wurtzite BrLi | derived from the RPA on a second structure type (on r2SCAN's orbitals) | absolute RPA energy difference from the rock-salt form: 3 meV per atom